Computed values

delafossite CuInO2, In-site vacancy (VIn) | r2SCAN with HSE06 band edges (remark: further charges may be stable) | unpaired electron count at charge -2 1 | unpaired electron count at charge -3 0.00